rhombohedral La6MoS12 [R-3, no. 148] by DFT (r2SCAN) → volume 26.6 Å³ per atom
SnC [Imm2], on the lattice of GeC by DFT (PBEsol) (remark: without LO-TO splitting) → top optical phonon 1402 cm⁻¹
monoclinic InHOSe [P2_1/m, no. 11] by hybrid DFT (HSE06) → calculated band gap 1.79 eV
hexagonal KAgTe [P-6m2, no. 187] by RPA@r2SCAN → energy of formation -0.73 eV per atom
Pb2CGe [P63mc] by LAK → volume 27.0 Å³ per atom
stannite-type Cu2ZnGeSe4 by vdW-DF-cx → density of states within about 0.4 eV of the Fermi level 0.120 states/eV per atom
tetragonal KLiCdSe2 [I-4m2, no. 119] by DFT (PBEsol) (remark: without LO-TO splitting) → top optical phonon 320 cm⁻¹
triclinic ordered Cu2ZnSnSe3.5S0.5 [P1, no. 1], under 4.5 GPa pressure by DFT (r2SCAN) (remark: without LO-TO splitting) → top optical phonon 336 cm⁻¹
CaIn2Si2 [P-3m1] by DFT (r2SCAN) → density 4.434 g/cm³, mean distance to the nearest neighbour 2.750 Å, lattice constant a 4.395 Å, lattice constant c 7.296 Å, mean distance from the Si site to its 7 nearest neighbours 2.887 Å
Zr4CN [I-4m2], on the lattice of Ti4CN by r2SCAN+SOC → density of states within about 0.2 eV of the Fermi level 0.401 states/eV per atom
Na2AlI3 [Immm] by DFT (r2SCAN) → hole mass (harmonic mean over directions) 0.447 m_e
rhombohedral In2BiSe [R-3m, no. 166] by PET-MAD-S 1.6 (machine-learned potential) → lowest optical phonon at the zone centre (negative if imaginary) 59.42 cm⁻¹